DFT results

Within PET-OMAD-S (machine-learned potential), MgSn2S2Se [#139] (remark: doubtful: the cell is unstable against strain in DFT) is found to have an elastic constant C11 of 91.99 GPa, an elastic constant C12 of 55.88 GPa, an elastic constant C13 of 21.75 GPa, an elastic constant C33 of 97.44 GPa and an elastic constant C44 of -31.88 GPa.
Within MACE-MPA-0 (machine-learned potential), TiCoAgCu [F-43m] is found to have an elastic constant C11 of 140.0 GPa, an elastic constant C12 of 147.6 GPa and an elastic constant C44 of 28.77 GPa.